r2SCAN predicts that β-AlLi (+1.5% biaxial strain in the (110) plane) (remark: doubtful: the differences between the cells may be largely numerical noise or rounding) has a product of resistivity and electron mean free path, averaged over directions of 42.82 10⁻¹⁶ Ω m². PBEsol gives ZnAgAu2 (P4/mmm) a product of resistivity and electron mean free path, averaged over directions of 8.814 10⁻¹⁶ Ω m², a product of resistivity and electron mean free path in the ab plane of 8.154 10⁻¹⁶ Ω m², a ρλ along the c-axis of 10.52 10⁻¹⁶ Ω m², a Poisson's ratio (Hill) of 0.418, a v_L (polycrystal) of 3.469 km/s and a polycrystalline shear wave velocity of 1.302 km/s. PBEsol predicts that SrPdIn (P-6m2) has a product of resistivity and electron mean free path, averaged over directions of 12.24 10⁻¹⁶ Ω m², a product of resistivity and electron mean free path in the ab plane of 11.28 10⁻¹⁶ Ω m², a ρλ along the c-axis of 14.76 10⁻¹⁶ Ω m² and a Poisson's ratio (Hill) of 0.411. PBEsol predicts that GaZr2C (R3m) has a product of resistivity and electron mean free path, averaged over directions of 18.10 10⁻¹⁶ Ω m², a product of resistivity and electron mean free path in the ab plane of 13.49 10⁻¹⁶ Ω m², a ρλ along the c-axis of 57.25 10⁻¹⁶ Ω m², a Poisson's ratio (Hill) of 0.232, a v_L (polycrystal) of 6.164 km/s and a polycrystalline shear wave velocity of 3.640 km/s. PBEsol predicts that ZrHfN (P3m1) has a product of resistivity and electron mean free path, averaged over directions of 9.946 10⁻¹⁶ Ω m², a product of resistivity and electron mean free path in the ab plane of 10.72 10⁻¹⁶ Ω m², a ρλ along the c-axis of 8.694 10⁻¹⁶ Ω m², a Poisson's ratio (Hill) of 0.340, a v_L (polycrystal) of 4.986 km/s and a polycrystalline shear wave velocity of 2.457 km/s. PBEsol predicts that GaAgPdCa (R3m) has a product of resistivity and electron mean free path, averaged over directions of 9.949 10⁻¹⁶ Ω m², a product of resistivity and electron mean free path in the ab plane of 8.161 10⁻¹⁶ Ω m², a ρλ along the c-axis of 17.71 10⁻¹⁶ Ω m², a Poisson's ratio (Hill) of 0.307, a v_L (polycrystal) of 3.683 km/s and a polycrystalline shear wave velocity of 1.943 km/s. PBEsol gives CuY2Mg (P4mm) a product of resistivity and electron mean free path, averaged over directions of 10.02 10⁻¹⁶ Ω m², a product of resistivity and electron mean free path in the ab plane of 10.21 10⁻¹⁶ Ω m², a ρλ along the c-axis of 9.651 10⁻¹⁶ Ω m², a Poisson's ratio (Hill) of 0.297, a v_L (polycrystal) of 4.095 km/s and a polycrystalline shear wave velocity of 2.199 km/s. PBEsol predicts that CuScY2 (P4mm) has a product of resistivity and electron mean free path, averaged over directions of 12.23 10⁻¹⁶ Ω m², a product of resistivity and electron mean free path in the ab plane of 9.734 10⁻¹⁶ Ω m², a ρλ along the c-axis of 25.17 10⁻¹⁶ Ω m², a Poisson's ratio (Hill) of 0.296, a v_L (polycrystal) of 4.260 km/s and a polycrystalline shear wave velocity of 2.294 km/s. PBEsol gives CdScY (I4mm) a product of resistivity and electron mean free path, averaged over directions of 12.78 10⁻¹⁶ Ω m², a product of resistivity and electron mean free path in the ab plane of 10.26 10⁻¹⁶ Ω m², a ρλ along the c-axis of 25.12 10⁻¹⁶ Ω m², a Poisson's ratio (Hill) of 0.347, a v_L (polycrystal) of 3.817 km/s and a polycrystalline shear wave velocity of 1.846 km/s. PBEsol predicts that ordered YGa0.5Al0.5 (P4/mmm) has a product of resistivity and electron mean free path, averaged over directions of 21.17 10⁻¹⁶ Ω m², a product of resistivity and electron mean free path in the ab plane of 21.15 10⁻¹⁶ Ω m², a ρλ along the c-axis of 21.21 10⁻¹⁶ Ω m², a Poisson's ratio (Hill) of 0.285, a v_L (polycrystal) of 4.796 km/s and a polycrystalline shear wave velocity of 2.629 km/s. PBEsol predicts that AlRuW (I4mm) has a product of resistivity and electron mean free path, averaged over directions of 11.97 10⁻¹⁶ Ω m², a product of resistivity and electron mean free path in the ab plane of 12.74 10⁻¹⁶ Ω m², a ρλ along the c-axis of 10.68 10⁻¹⁶ Ω m², a Poisson's ratio (Hill) of 0.273, a v_L (polycrystal) of 5.846 km/s and a polycrystalline shear wave velocity of 3.265 km/s. PBEsol predicts that CuNi2Si (I4/mmm) has a product of resistivity and electron mean free path, averaged over directions of 7.861 10⁻¹⁶ Ω m², a product of resistivity and electron mean free path in the ab plane of 10.19 10⁻¹⁶ Ω m², a ρλ along the c-axis of 5.395 10⁻¹⁶ Ω m², a Poisson's ratio (Hill) of 0.359, a v_L (polycrystal) of 6.171 km/s and a polycrystalline shear wave velocity of 2.890 km/s. PBEsol predicts that La2MgY (Fm-3m) has a product of resistivity and electron mean free path, averaged over directions of 14.06 10⁻¹⁶ Ω m². PBEsol predicts that ScCaTeSe (R3m) has a product of resistivity and electron mean free path, averaged over directions of 19.13 10⁻¹⁶ Ω m², a product of resistivity and electron mean free path in the ab plane of 16.00 10⁻¹⁶ Ω m², a ρλ along the c-axis of 31.42 10⁻¹⁶ Ω m², a Poisson's ratio (Hill) of 0.243, a v_L (polycrystal) of 4.742 km/s and a polycrystalline shear wave velocity of 2.763 km/s. PBEsol gives Sc2SeS (R-3m) a product of resistivity and electron mean free path, averaged over directions of 16.03 10⁻¹⁶ Ω m², a product of resistivity and electron mean free path in the ab plane of 13.06 10⁻¹⁶ Ω m², a ρλ along the c-axis of 29.37 10⁻¹⁶ Ω m², a Poisson's ratio (Hill) of 0.281, a v_L (polycrystal) of 6.031 km/s and a polycrystalline shear wave velocity of 3.328 km/s. PBEsol predicts that YPt2Cu (I4/mmm) has a product of resistivity and electron mean free path, averaged over directions of 14.60 10⁻¹⁶ Ω m², a product of resistivity and electron mean free path in the ab plane of 14.69 10⁻¹⁶ Ω m², a ρλ along the c-axis of 14.41 10⁻¹⁶ Ω m², a Poisson's ratio (Hill) of 0.347, a v_L (polycrystal) of 4.133 km/s and a polycrystalline shear wave velocity of 2.002 km/s. PBEsol gives NiRuHf2 (P4/mmm) a product of resistivity and electron mean free path, averaged over directions of 9.620 10⁻¹⁶ Ω m², a product of resistivity and electron mean free path in the ab plane of 11.31 10⁻¹⁶ Ω m², a ρλ along the c-axis of 7.406 10⁻¹⁶ Ω m², a Poisson's ratio (Hill) of 0.332, a v_L (polycrystal) of 4.564 km/s and a polycrystalline shear wave velocity of 2.290 km/s. PBEsol predicts that ZrTaNb (I4mm) has a product of resistivity and electron mean free path, averaged over directions of 6.772 10⁻¹⁶ Ω m², a product of resistivity and electron mean free path in the ab plane of 5.902 10⁻¹⁶ Ω m², a ρλ along the c-axis of 9.605 10⁻¹⁶ Ω m², a Poisson's ratio (Hill) of 0.358, a v_L (polycrystal) of 4.352 km/s and a polycrystalline shear wave velocity of 2.046 km/s. PBEsol predicts that Pd2YZn (P4/mmm) has a product of resistivity and electron mean free path, averaged over directions of 12.63 10⁻¹⁶ Ω m², a product of resistivity and electron mean free path in the ab plane of 12.89 10⁻¹⁶ Ω m², a ρλ along the c-axis of 12.13 10⁻¹⁶ Ω m², a Poisson's ratio (Hill) of 0.380, a v_L (polycrystal) of 4.266 km/s and a polycrystalline shear wave velocity of 1.879 km/s. PBEsol predicts that ZnRhIrTa (I-4m2) has a product of resistivity and electron mean free path, averaged over directions of 12.78 10⁻¹⁶ Ω m², a product of resistivity and electron mean free path in the ab plane of 36.93 10⁻¹⁶ Ω m², a ρλ along the c-axis of 5.536 10⁻¹⁶ Ω m², a Poisson's ratio (Hill) of 0.331, a v_L (polycrystal) of 5.022 km/s and a polycrystalline shear wave velocity of 2.525 km/s. PBEsol gives LiMoTa2 (P4/mmm) a product of resistivity and electron mean free path, averaged over directions of 8.429 10⁻¹⁶ Ω m², a product of resistivity and electron mean free path in the ab plane of 7.982 10⁻¹⁶ Ω m², a ρλ along the c-axis of 9.489 10⁻¹⁶ Ω m², a Poisson's ratio (Hill) of 0.314, a v_L (polycrystal) of 4.375 km/s and a polycrystalline shear wave velocity of 2.278 km/s. PBEsol gives IrTi2 (I4/mmm) a product of resistivity and electron mean free path, averaged over directions of 14.37 10⁻¹⁶ Ω m², a product of resistivity and electron mean free path in the ab plane of 12.40 10⁻¹⁶ Ω m², a ρλ along the c-axis of 21.05 10⁻¹⁶ Ω m², a Poisson's ratio (Hill) of 0.275, a v_L (polycrystal) of 5.603 km/s and a polycrystalline shear wave velocity of 3.120 km/s. PBEsol gives InZnZr2 (I4/mmm) a product of resistivity and electron mean free path, averaged over directions of 11.40 10⁻¹⁶ Ω m², a product of resistivity and electron mean free path in the ab plane of 9.220 10⁻¹⁶ Ω m², a ρλ along the c-axis of 21.64 10⁻¹⁶ Ω m², a Poisson's ratio (Hill) of 0.318, a v_L (polycrystal) of 4.655 km/s and a polycrystalline shear wave velocity of 2.404 km/s. r2SCAN predicts that Sr2Zn2GeSn (P-6m2) (on the lattice of Ba2Zn2GeSn) has a product of resistivity and electron mean free path, averaged over directions of 60.04 10⁻¹⁶ Ω m², a product of resistivity and electron mean free path in the ab plane of 45.23 10⁻¹⁶ Ω m² and a ρλ along the c-axis of 174.2 10⁻¹⁶ Ω m².